Calculated properties

According to r2SCAN+rVV10, the reaction N-BCl2* + N2H4 → N-BCl(NHNH2)* + HCl (co-reactant's ligand exchange; following N-H* + BCl3 → N-BCl2* + HCl; the grafted B is bonded to one NH of the surface) on β-Si₃N₄(0001) bearing 6.0 NH₂ groups and 6.0 NH groups per nm² (cell cross-section 1.50 nm² parallel to the surface) has a transition-state interatomic distance of the B–N bond made in the reaction of 1.56 Å, a d(N–H) at the TS (bond cleaved) of 1.05 Å, a d(B–Cl) at the TS (bond cleaved) of 2.72 Å and a lower bound on the TS imaginary frequency of 162 cm⁻¹.